DFT results

1. Li₂ZrRh₄Bi (R3̄m): DFT-PBE density of states within about 0.4 eV of the Fermi energy 0.334 states/eV per atom
2. TaNb₂WRu₂ (P4mm), Hf on the Ta site (HfTa), 1/4 substitution: DFT-PBEsol density of states within about 0.4 eV of the Fermi energy 0.813 states/eV per atom
3. Fe₂CoMn₂ (I4mm), Pd on the Mn site (PdMn) (8-fold site), 1/10 substitution: DFT-PBEsol density of states within about 0.4 eV of the Fermi energy 1.197 states/eV per atom, spin polarization near the Fermi level 29.05 %, total spin moment ms of the cell 42.95 μB, largest local spin magnetic moment μ_spin 2.411 μB
4. Sn₂GeSi (P3m1), neutral Ge monovacancy (VGe) (next to 3 Si and 1 Sn), 32 atoms per supercell: RPBE density of states within about 0.4 eV of the Fermi energy 0.215 states/eV per atom